Calculated properties

r2SCAN+U run on Rb6CuSi2O8 (space group P-1) finished: energy above hull = 0.0 meV/atom, density = 3.91 g/cm³